{"compound": "ordered ZrSe1.5Te0.5", "system": "2D form", "method": "PBE+D3(BJ)", "theoretical band gap [eV]": 0.00}
{"compound": "Al3YO6", "space_group": "R3", "system": "uniaxial [0001] strain of +2.4%", "method": "r²SCAN", "lattice constant a [Å]": 4.999, "lattice constant c [Å]": 13.50, "density [g/cm³]": 4.534, "mean distance to the nearest neighbour [Å]": 1.907, "shortest distance from Al to its first shell of neighbours [Å]": 1.854, "longest distance from Al to its first shell of neighbours [Å]": 2.002}
{"compound": "Zn2Cd", "space_group": "P6/mmm", "method": "revPBE", "remark": "without LO-TO splitting", "highest zone-center phonon [cm⁻¹]": 229}
{"compound": "ordered Sn0.5Ge0.5", "space_group": "P2", "method": "PET-MAD-S 1.6 (machine-learned potential)", "formation energy [eV per atom]": 0.29}
{"compound": "Mn6Ta7Si8", "space_group": "P2/m", "method": "GGA-PBE", "largest spin moment on one atom [μB]": 1.820}
{"compound": "Ni2Pt2GeSi3", "space_group": "Pm", "method": "SCAN", "density of states within about 0.2 eV of the Fermi level [states/eV per atom]": 0.320}
{"compound": "ordered AlAs0.25Sb0.75", "space_group": "I-42m", "system": "+2.4% (001) biaxial strain", "method": "GGA-PBEsol", "strain normal to the (001) plane [%]": -2.506}
{"compound": "In2Te3", "system": "sheet, on the lattice of Sb2Te3", "method": "r²SCAN", "mean distance to the nearest neighbour [Å]": 2.941, "height between the outermost atoms [Å]": 6.936, "mean distance from the In site to its 6 nearest neighbours [Å]": 3.032}
{"compound": "8H-carborundum", "space_group": "P6_3mc", "method": "r²SCAN", "electron effective mass [electron masses]": 0.38, "expt.": "SiC (alpha, wurtzite, P63mc): electron mass 0.6 m_e (300 K)"}
{"compound": "zincblende zinc(II) oxide", "system": "(111) biaxial strain, ε_∥ = -1.5%, ε_⊥ = 0", "method": "LDA+U", "energy relative to the unstrained cell [meV/atom]": 6.632, "mean in-plane stress, positive in tension [GPa]": -6.188}
{"compound": "Sn2ZrPb3O9", "space_group": "Pmm2", "system": "+0.5% (001) biaxial strain", "method": "r²SCAN", "electron effective mass [electron masses]": 0.40}
{"compound": "HfS2", "system": "sheet", "method": "HSEsol", "ionization energy [eV]": 6.92}